First-principles data

According to DFT-r2SCAN, an O vacancy near the interface of amorphous Al2O3 on cubic bixbyite In2O3(001) (4.7 Å into the bixbyite In2O3 from interface 1, at a site bonded to 4 In) (remark: one site in one model; shallow levels aren't counted) has a stable charge across the gap of bixbyite In2O3 of 2 e.